Simulation summary

Compound	Space group	Theory	Result
(H3O)(HF)F	P21/c	r2SCAN+rVV10	average volume of oxygen atoms by Bader partitioning 16.1 Å3; average volume of hydrogen atoms by Bader partitioning 1.1 Å3; average volume of fluorine atoms by Bader partitioning 16.2 Å3
orthorhombic AlNaRb₂Sb₂	No. 72	r2SCAN+rVV10	average volume of rubidium atoms by Bader partitioning 32.3 Å3; average volume of sodium atoms by Bader partitioning 10.5 Å3; average volume of aluminum atoms by Bader partitioning 11.5 Å3; average volume of antimony atoms by Bader partitioning 58.6 Å3
triclinic C₂₄H₂₂CuN₄O₁₀S₂	No. 2	r2SCAN+rVV10	average volume of nitrogen atoms by Bader partitioning 13.0 Å3; average volume of hydrogen atoms by Bader partitioning 4.8 Å3; average volume of copper atoms by Bader partitioning 9.4 Å3; average volume of carbon atoms by Bader partitioning 9.8 Å3; average volume of oxygen atoms by Bader partitioning 17.3 Å3; average volume of sulfur atoms by Bader partitioning 5.1 Å3
tetragonal Pd₂DyGe₂	No. 139	r2SCAN meta-GGA	average volume of dysprosium atoms by Bader partitioning 17.2 Å3; average volume of palladium atoms by Bader partitioning 18.9 Å3; average volume of germanium atoms by Bader partitioning 17.8 Å3
orthorhombic Ag₄RbBr₇	No. 71	r2SCAN+rVV10	average volume of rubidium atoms by Bader partitioning 30.3 Å3; average volume of silver atoms by Bader partitioning 17.9 Å3; average volume of bromine atoms by Bader partitioning 32.3 Å3
triclinic C₁₄H₁₃BN₆ORuS	No. 2	r2SCAN+rVV10	average volume of ruthenium atoms by Bader partitioning 12.9 Å3; average volume of boron atoms by Bader partitioning 1.9 Å3; average volume of carbon atoms by Bader partitioning 11.5 Å3; average volume of oxygen atoms by Bader partitioning 20.5 Å3; average volume of nitrogen atoms by Bader partitioning 11.1 Å3; average volume of hydrogen atoms by Bader partitioning 7.1 Å3
monoclinic Al₂V₆Ti	No. 12	r2SCAN meta-GGA	average volume of titanium atoms by Bader partitioning 11.7 Å3; average volume of vanadium atoms by Bader partitioning 14.5 Å3; average volume of aluminum atoms by Bader partitioning 16.1 Å3
Ag5InSn	P4/mmm	r2SCAN meta-GGA	average volume of silver atoms by Bader partitioning 20.0 Å3; average volume of indium atoms by Bader partitioning 18.9 Å3; average volume of tin atoms by Bader partitioning 22.7 Å3
orthorhombic SrMn₃P₃O₁₂	No. 74	r2SCAN+U	average volume of strontium atoms by Bader partitioning 18.1 Å3; average volume of manganese atoms by Bader partitioning 9.4 Å3; average volume of phosphorus atoms by Bader partitioning 2.8 Å3; average volume of oxygen atoms by Bader partitioning 15.0 Å3
tetragonal Al₃RuNi₂	No. 123	r2SCAN meta-GGA	average volume of nickel atoms by Bader partitioning 17.3 Å3; average volume of ruthenium atoms by Bader partitioning 22.4 Å3; average volume of aluminum atoms by Bader partitioning 5.6 Å3
Rb2KPbCl6	P21/c	r2SCAN+rVV10	average volume of rubidium atoms by Bader partitioning 28.9 Å3; average volume of potassium atoms by Bader partitioning 20.5 Å3; average volume of lead atoms by Bader partitioning 19.9 Å3; average volume of chlorine atoms by Bader partitioning 36.6 Å3
Li3Zr4F19	P-1	r2SCAN meta-GGA	average volume of lithium atoms by Bader partitioning 3.2 Å3; average volume of zirconium atoms by Bader partitioning 9.6 Å3; average volume of fluorine atoms by Bader partitioning 15.5 Å3
monoclinic Mg₂AsO₄F	No. 9	r2SCAN meta-GGA	average volume of magnesium atoms by Bader partitioning 4.9 Å3; average volume of arsenic atoms by Bader partitioning 7.3 Å3; average volume of oxygen atoms by Bader partitioning 15.3 Å3; average volume of fluorine atoms by Bader partitioning 14.9 Å3
monoclinic TaGdCa₂O₆	No. 7	r2SCAN meta-GGA	average volume of calcium atoms by Bader partitioning 11.6 Å3; average volume of gadolinium atoms by Bader partitioning 14.7 Å3; average volume of tantalum atoms by Bader partitioning 8.9 Å3; average volume of oxygen atoms by Bader partitioning 14.1 Å3
tetragonal Al₄Ag	No. 139	r2SCAN meta-GGA	average volume of silver atoms by Bader partitioning 19.9 Å3; average volume of aluminum atoms by Bader partitioning 15.2 Å3
trigonal Pt₂CeBaAs₂	No. 164	r2SCAN meta-GGA	average volume of barium atoms by Bader partitioning 26.2 Å3; average volume of cerium atoms by Bader partitioning 19.6 Å3; average volume of platinum atoms by Bader partitioning 25.5 Å3; average volume of arsenic atoms by Bader partitioning 23.1 Å3
orthorhombic Pd₈Cr₂Si	No. 71	r2SCAN meta-GGA	average volume of chromium atoms by Bader partitioning 10.9 Å3; average volume of palladium atoms by Bader partitioning 16.8 Å3; average volume of silicon atoms by Bader partitioning 9.0 Å3
monoclinic Al₂Ga₅La₅	No. 12	r2SCAN meta-GGA	average volume of lanthanum atoms by Bader partitioning 25.4 Å3; average volume of gallium atoms by Bader partitioning 30.3 Å3; average volume of aluminum atoms by Bader partitioning 17.3 Å3
tetragonal ordered W₀.₅Mo₀.₅Si₂	No. 123	r2SCAN meta-GGA	average volume of tungsten atoms by Bader partitioning 15.2 Å3; average volume of molybdenum atoms by Bader partitioning 14.4 Å3; average volume of silicon atoms by Bader partitioning 12.7 Å3
monoclinic C₇H₅CdN₃S₂	No. 14	r2SCAN+rVV10	average volume of cadmium atoms by Bader partitioning 15.7 Å3; average volume of carbon atoms by Bader partitioning 10.8 Å3; average volume of nitrogen atoms by Bader partitioning 18.3 Å3; average volume of hydrogen atoms by Bader partitioning 6.2 Å3; average volume of sulfur atoms by Bader partitioning 27.5 Å3
cubic Zn₁₃Ca	No. 226	r2SCAN meta-GGA	average volume of calcium atoms by Bader partitioning 15.4 Å3; average volume of zinc atoms by Bader partitioning 15.5 Å3
orthorhombic PtBa₂F₆	No. 64	r2SCAN meta-GGA	average volume of barium atoms by Bader partitioning 24.3 Å3; average volume of platinum atoms by Bader partitioning 22.6 Å3; average volume of fluorine atoms by Bader partitioning 15.4 Å3
orthorhombic Sn₃Ta₁₃	No. 38	r2SCAN meta-GGA	average volume of tantalum atoms by Bader partitioning 18.0 Å3; average volume of tin atoms by Bader partitioning 21.8 Å3
cubic ZnCuScY	No. 216	r2SCAN meta-GGA	average volume of yttrium atoms by Bader partitioning 16.1 Å3; average volume of scandium atoms by Bader partitioning 12.9 Å3; average volume of copper atoms by Bader partitioning 24.7 Å3; average volume of zinc atoms by Bader partitioning 25.4 Å3